DFT results

1. Br6Cs2IrK (Fm-3m, cubic), Pd_Ir defect, 1/4 substitution: r2SCAN meta-GGA energy of substitution 0.31 eV
2. full-Heusler AuBiSr2(110) slab, film 13.9 angstroms in thickness: r2SCAN meta-GGA EA 2.86 eV
3. Cr2FeNRh (P4/mmm, tetragonal), neutral V_Cr defect, 30-atom host supercell, chemical potentials taken from the elemental phases: GGA-PBEsol (remark: doubtful) formation energy 1.64 eV
4. ordered Zr2CTe0.5Se0.5 (P-6m2, hexagonal): GGA-PBEsol cell volume per atom 16.8 Å3/atom
5. BaPdSb2Zn (P4/nmm, tetragonal): HSE06 hybrid DFT (remark: doubtful: it includes the strain energy of another functional's geometry) formation energy per atom -0.81 eV per atom
6. Ca2P3Pt7Zn (I-4m2, tetragonal): HSEsol near-Fermi-level density of states (DOS, window half-width ≈ 0.4 eV) 0.236 states/eV per atom
7. 1T-PtS2 (P-3m1, trigonal), Fe_Pt defect, 1/9 substitution: rVV10 (remark: doubtful: the moment doesn't fit the electron count, so bands are partly filled on this k-mesh) total spin moment m_s of the cell 1.481 μ_B, max. atomic spin moment m_s 1.230 μ_B
8. CrH6Sc2(111) slab (Fm-3m, cubic), film 7.5 angstroms in thickness: HLE16 EA 3.24 eV
9. Al5Ni4Ru(110) slab (C2/m, monoclinic), film 7.7 angstroms in thickness: r2SCAN+rVV10 near-Fermi-level density of states (DOS, window half-width ≈ 0.2 eV) 0.468 states/eV per atom
10. La2P2PtRh (P-6m2, hexagonal): SevenNet-l3i5 (machine-learned potential) cell volume per atom 21.1 Å3/atom
11. FeRuSnZr(110) slab (F-43m, cubic), film 4.4 angstroms in thickness: GGA-PBEsol magnetization M 0.34 Bohr magnetons per atom
12. La2S3 (C2/m), (010) surface, 6.3 Å film: HISS (remark: doubtful: it includes the strain energy of another functional's geometry) surface energy γ 0.49 J m⁻²